Computed values

Crystal & Symmetry & System & Functional & Remark & Density of states within about 0.4 eV of the Fermi energy [states/eV per atom] \\
\hline
AgInOSe & I2$_{1}$2$_{1}$2$_{1}$ & mercury atom occupying an indium lattice site ($\mathrm{Hg_{In}}$), x_Hg = 25% & DFT (PBE) & - & 0.310 \\
Sn2Mo2S7Se & Pm & neutral Se-on-Mo antisite (next to 6 S), 24-atom cell & vdW-DF-cx & - & 0.323 \\
K$_{2}$ZrWO$_{6}$ & P4/mmm & antimony atom occupying a zirconium lattice site ($\mathrm{Sb_{Zr}}$), 1-in-4 replacement & DFT (PBE) & - & 0.030 \\
RuCuAl$_{4}$ & R$\bar{3}$m & germanium atom occupying an aluminum lattice site ($\mathrm{Ge_{Al}}$) (next to 1 Cu and 3 Ru), 1-in-16 replacement & DFT (PBEsol) & doubtful: the average over energy may be far from the value at the Fermi level itself, and can even change the other way & 0.379 \\